Calculated properties

When an O atom (bonded to 1 Ga and 2 Zn at 1.84 to 1.92 Å) in InGaZnO4 quenched into the amorphous state at 270 K ps⁻¹ (defect-free, quenched sample 1) is calculated with DFT-r2SCAN (remark: such values missed their lab check; a learned potential made the glass), the ¹⁷O quadrupole coupling constant (C_Q) is 4.81 MHz and the quadrupolar asymmetry is 0.61.